Computed values

LDA run on orthorhombic NiGe (space group Pnma, no. 62), +2.25% [001]/[010] shear strain finished: strain energy = 1.906 meV atom⁻¹, shear component of the stress tensor = 2.085 GPa
r2SCAN run on trigonal BaSi2, (0001) plane strained biaxially by -4.5% finished: lowest zone-center optical phonon frequency (negative if imaginary) = 139.0 cm⁻¹
HSE06@PBE run on Ag2BaS2 (space group P-3m1, no. 164), +3% biaxial (10-10) strain at constant perpendicular cell length finished: calculated minimum direct band gap = 1.824 eV
PBEsol run on CaAgAs (space group P63/mmc), on the lattice of CaAuAs finished: mean nearest-neighbour (NN) spacing = 2.757 angstrom, ⟨dNN⟩ (Ag site, 3-fold coordination) = 2.533 angstrom
PBE run on CoNiTe2 (space group P-3m1), -2% uniaxial strain along [0001] (remark: doubtful) finished: shortest center-to-vertex distance in the Co coordination polyhedron = 2.591 angstrom, longest Co bond length in the first coordination shell = 2.619 angstrom
TASK run on Cu2MnGeS4 (space group Pmn21) (remark: doubtful) finished: electron effective mass m* = 1.28 m_0
SevenNet-0 (machine-learned potential) run on ordered Mg0.5Cd0.5B2C2 (space group P2/m, no. 10) finished: lowest zone-center optical phonon frequency (negative if imaginary) = 21.19 cm⁻¹
PBE run on Tb9V3RePd (space group Pm) (remark: 4f levels left out) finished: calculated gap between occupied and unoccupied bands at the sampled k-points (may overestimate the band gap, reported as 0 below 0.1 eV) = 0.00 eV